optB88-vdW gives Si$_{2}$CGe in #156 a computed band gap of 0.00 eV.